At the HSE level, cubic Na6O5AsBr (F-43m, #216) shows a calculated energy band gap of 3.6 eV.
At the r2SCAN+rVV10 level, orthorhombic Ac2NCl3 (Ibam, #72) shows a K/μ of 2.43, a longitudinal acoustic velocity of 3.24 km/s, a shear-wave speed c_s of 1.67 km/s, a mean sound velocity v_m of 1.87 km/s, a Debye temperature T_D of 187 K and a minimum lattice thermal conductivity κ_min of 0.41 W/m·K.
According to r²SCAN, triclinic ScMg2In3 intermetallic (P-1, #2) has a number of electrons in occupied 3d states per Sc atom of 2.0, an occupied Sc 3d band center relative to the Fermi level of -1.40 eV, a number of electrons in occupied 5s states per In atom of 1.3, an occupied In 5s band center relative to the Fermi level of -5.51 eV, a number of electrons in occupied 5p states per In atom of 2.6 and an occupied In 5p band center relative to the Fermi level of -2.97 eV.
According to r²SCAN, tetragonal barium europium palladium oxide BaEu2PdO5 (P4/mbm, #127) has a number of electrons in occupied 4d states per Pd atom of 8.5, an occupied Pd 4d band centre relative to the VBM of -2.58 eV, a number of electrons in occupied 2p states per O atom of 4.9 and an occupied O 2p band centre relative to the VBM of -2.62 eV.
At the r²SCAN level, cubic ZrCo2Zn intermetallic (Fm-3m, #225) shows a wavelength of the dip in reflectivity of 550 nm and a R_min at the reflectivity dip of 50 %.
At the r2SCAN+rVV10 level, rhombohedral ordered SnTe0.5Se0.5 (R-3m, #166) shows an EFG tensor eigenvalue V_zz for Te of 4.77 ×10²¹ V/m², an EFG asymmetry (Te) of 0.00, an EFG tensor eigenvalue V_zz for Se of -3.78 ×10²¹ V/m² and an EFG asymmetry (Se) of 0.00.
According to r2SCAN+rVV10, triclinic C16H8O3 (P-1, #2) has a valence-band separation E_v1 − E_v2 of 0.00 eV.
According to HSE, TmLuS2Br2 (Pmm2) (remark: 4f levels left out) has a calculated smallest direct gap of 3.80 eV.
According to r2SCAN+rVV10, cubic francium silver bismuth chloride Fr2AgBiCl6 (Fm-3m, #225) has an average electron effective mass of 0.39 m₀.
At the r2SCAN+rVV10 level, orthorhombic MgCs2Po2 (Ibam, #72) shows an energy above hull (E_hull) of 0.0 meV atom⁻¹, a crystal binding energy relative to isolated atoms of 2.75 eV atom⁻¹, a density ρ of 5.00 g/cc and a spin-orbit-corrected formation energy per atom of -1.019 eV atom⁻¹.
At the r²SCAN level, Rh2CoSb (I4/mmm) shows a real relative permittivity (n² − k²) at 633 nm of 6.6 and an imaginary permittivity ε″ at 633 nm of 24.
According to r2SCAN+rVV10, triclinic C16H19BrO3S (P-1, #2) has an average volume of carbon atoms by Bader partitioning of 9.1 Å^3, an average volume of hydrogen atoms by Bader partitioning of 6.7 Å^3, an average volume of oxygen atoms by Bader partitioning of 16.8 Å^3, an average volume of sulfur atoms by Bader partitioning of 6.7 Å^3 and an average volume of bromine atoms by Bader partitioning of 34.3 Å^3.
According to r2SCAN+U, monoclinic RaMnAs2O8 (C2/m, #12) has an average volume of radium atoms by Bader partitioning of 28.9 Å^3, an average volume of manganese atoms by Bader partitioning of 6.5 Å^3, an average volume of arsenic atoms by Bader partitioning of 7.9 Å^3 and an average volume of oxygen atoms by Bader partitioning of 15.0 Å^3.
At the r2SCAN+rVV10 shifted to the HSE06 gap level, rhombohedral NpOBr (R-3m, #166) shows a long-wavelength refractive index of 2.20, an electronic contribution to the dielectric constant of 4.84, a real refractive index (589 nm) of 2.44, a long-wavelength birefringence of 0.135, a double refraction for 589 nm light of 0.354 and a photon energy at which the direct absorption coefficient reaches 1 μm⁻¹ of 2.33 eV.
At the r²SCAN level, orthorhombic Y6Au5Ga intermetallic (Immm, #71) shows a number of electrons in occupied 4p states per Ga atom of 2.6 and an occupied Ga 4p band center relative to the Fermi level of -1.95 eV.
At the r²SCAN level, orthorhombic YbPdIn4 intermetallic (Cmcm, #63) shows a Pd–In nearest-neighbor distance of 2.69 Å, a first-neighbor distance r(In–In) of 3.03 Å and an Yb–In nearest-neighbor distance of 3.19 Å.